Calculated properties

Q: What does DFT-LDA give for tetragonal Cs2TeO4 [#121]?
A: The mean atomic volume is 30.9 Å³/atom.